gaseous WCl5(NHtBu), name: (tert-butylamido)pentachlorotungsten
functional: r2SCAN-D4//ωB97X-D3(BJ)
remark: not checked against measurements
first vertical ionization energy: 9.26 eV
vertical electron affinity (VEA): 3.17 eV
adiabatic electron affinity (AEA): 3.44 eV
vertical photodetachment energy of the anion: 3.55 eV

gaseous Sc(vinyl)3, name: trivinylscandium
functional: CCSD(T)//ωB97X-D3(BJ)
remark: not checked against measurements
first vertical ionization energy: 9.03 eV
adiabatic ionization potential with rearrangement of the cation: 5.61 eV
AEA with rearrangement upon electron attachment: 0.21 eV
vertical electron detachment energy of the rearranged anion: 0.81 eV

gaseous W(CO)5(SMe2), name: pentacarbonyl(dimethyl sulfide)tungsten
functional: r2SCAN-D4//ωB97X-D3(BJ)
remark: not checked against measurements
first vertical ionization energy: 7.73 eV
ionization energy (adiabatic): 7.64 eV
vertical electron affinity (VEA): 0.49 eV
EA_ad (anion is a loosely bound fragment complex): 1.01 eV
E(neutral) − E(anion) at the optimised anion geometry (weakly bound fragments): 2.59 eV

gaseous FeOCl2, name: dichlorooxoiron
functional: r2SCAN-D4//ωB97X-D3(BJ)
remark: not checked against measurements; this method's vertical and adiabatic electronic energies are in an impossible order, so at least one is poor
first vertical ionization energy: 10.35 eV
adiabatic ionization potential with rearrangement of the cation: 10.49 eV

gaseous CrO2Et2, name: diethyldioxochromium
functional: B2GP-PLYP-D3(BJ)//ωB97X-D3(BJ)
remark: not checked against measurements; the double hybrid and the other functionals disagree; spin-contaminated; an electronic state is unsure
first vertical ionization energy: 12.99 eV

gaseous CoCl2(OMe2), name: dichloro(dimethyl ether)cobalt
functional: CCSD(T)//ωB97X-D3(BJ)
remark: not checked against measurements
first vertical ionization energy: 9.61 eV
ionization energy (adiabatic): 8.99 eV
vertical electron affinity (VEA): 1.35 eV
EA_ad (anion is a loosely bound fragment complex): 1.74 eV
E(neutral) − E(anion) at the optimised anion geometry (weakly bound fragments): 2.86 eV

gaseous Sn(Me-amd)2, name: bis(N,N'-dimethylacetamidinato)tin
functional: PBE0-D3(BJ)//ωB97X-D3(BJ)
remark: not checked against measurements
first vertical ionization energy: 6.91 eV
ionization energy (adiabatic): 6.50 eV

gaseous Nb(NMe2)2, name: bis(dimethylamido)niobium
functional: CCSD(T)//ωB97X-D3(BJ)
remark: not checked against measurements
first vertical ionization energy: 5.92 eV
ionization energy (adiabatic): 5.59 eV

gaseous CoCp(C2Me2)(CO), name: (2-butyne)(carbonyl)(cyclopentadienyl)cobalt
functional: B2GP-PLYP-D3(BJ)//ωB97X-D3(BJ)
remark: not checked against measurements; the double hybrid and the other functionals disagree
first vertical ionization energy: 7.70 eV